CoMnS<sub>2</sub> (I-42d)
functional: hybrid DFT (HSE06)
calculated minimum direct energy gap: 2.67 eV

Mn2CrO6 (P42/mnm)
functional: DFT (r2SCAN)
remark: the magnetic order is undecided
magnetization M: 0.0 Bohr magnetons per atom